Calculated properties

formula  symmetry  method  result
MgZn2Ga5  Immm  DFT (r2SCAN)  electric field gradient Vzz at Mg 0.65 ×10²¹ V/m²; Mg-site field-gradient asymmetry parameter 0.14; Mg NQCC (absolute value) 3.12 MHz; highest pure quadrupole resonance frequency of magnesium 0.933 MHz; electric field gradient Vzz at Zn -2.82 ×10²¹ V/m²; Zn-site field-gradient asymmetry parameter 0.75
Ce2N2H  P-3m1  DFT (r2SCAN)  electric field gradient Vzz at N 1.17 ×10²¹ V/m²; N-site field-gradient asymmetry parameter 0.00; N NQCC (absolute value) 0.577 MHz; highest pure quadrupole resonance frequency of nitrogen 0.433 MHz; electric field gradient Vzz at H -0.05 ×10²¹ V/m²; H-site field-gradient asymmetry parameter 0.00
KIn2TiBr6  P-1  r2SCAN+U+rVV10  electric field gradient Vzz at K 1.49 ×10²¹ V/m²; K-site field-gradient asymmetry parameter 0.15; K NQCC (absolute value) 2.18 MHz; highest pure quadrupole resonance frequency of potassium 1.09 MHz; electric field gradient Vzz at In -2.80 ×10²¹ V/m²; In-site field-gradient asymmetry parameter 0.34
Y12Ni6Pb  Im-3  DFT (r2SCAN)  electric field gradient Vzz at Pb 0.00 ×10²¹ V/m²
Sr3Pd2Ga  Pnma  DFT (r2SCAN)  electric field gradient Vzz at Ga 5.46 ×10²¹ V/m²; Ga-site field-gradient asymmetry parameter 0.28; Ga NQCC (absolute value) 22.6 MHz; highest pure quadrupole resonance frequency of gallium 11.4 MHz
CsNa2Bi  Pmmn  r2SCAN+rVV10  electric field gradient Vzz at Cs 3.55 ×10²¹ V/m²; Cs-site field-gradient asymmetry parameter 0.65; Cs NQCC (absolute value) 0.294 MHz; highest pure quadrupole resonance frequency of cesium 0.060 MHz; electric field gradient Vzz at Na 1.78 ×10²¹ V/m²; Na-site field-gradient asymmetry parameter 0.15
Al2CrO5  C2/c  r2SCAN+U  electric field gradient Vzz at Al 0.79 ×10²¹ V/m²; Al-site field-gradient asymmetry parameter 0.58; Al NQCC (absolute value) 2.79 MHz; highest pure quadrupole resonance frequency of aluminum 0.791 MHz; electric field gradient Vzz at Cr 8.48 ×10²¹ V/m²; Cr-site field-gradient asymmetry parameter 0.67
Cs2GdYO4  P-3m1  DFT (r2SCAN)  electric field gradient Vzz at Cs -24.2 ×10²¹ V/m²; Cs-site field-gradient asymmetry parameter 0.00; Cs NQCC (absolute value) 2.00 MHz; highest pure quadrupole resonance frequency of cesium 0.429 MHz; electric field gradient Vzz at Gd 19.9 ×10²¹ V/m²; Gd-site field-gradient asymmetry parameter 0.00
TlGaSiO4  P31c  DFT (r2SCAN)  electric field gradient Vzz at Tl -3.76 ×10²¹ V/m²; Tl-site field-gradient asymmetry parameter 0.00; electric field gradient Vzz at Ga 1.64 ×10²¹ V/m²; Ga-site field-gradient asymmetry parameter 0.00; Ga NQCC (absolute value) 6.76 MHz; highest pure quadrupole resonance frequency of gallium 3.38 MHz
cesium hexafluorouranate(V) (CsUF6)  R-3  r2SCAN+U  electric field gradient Vzz at Cs 7.47 ×10²¹ V/m²; Cs-site field-gradient asymmetry parameter 0.00; Cs NQCC (absolute value) 0.619 MHz; highest pure quadrupole resonance frequency of cesium 0.133 MHz; electric field gradient Vzz at F 3.91 ×10²¹ V/m²; F-site field-gradient asymmetry parameter 0.22
Fe2Ni  Pnma  DFT (r2SCAN)  electric field gradient Vzz at Ni 0.83 ×10²¹ V/m²; Ni-site field-gradient asymmetry parameter 0.73; Ni NQCC (absolute value) 3.24 MHz; highest pure quadrupole resonance frequency of nickel 1.76 MHz
Rh2SnSb  Pmn21  DFT (r2SCAN)  electric field gradient Vzz at Sn 10.4 ×10²¹ V/m²; Sn-site field-gradient asymmetry parameter 0.74; electric field gradient Vzz at Sb -9.80 ×10²¹ V/m²; Sb-site field-gradient asymmetry parameter 0.85; Sb NQCC (absolute value) 129 MHz; highest pure quadrupole resonance frequency of antimony 34.9 MHz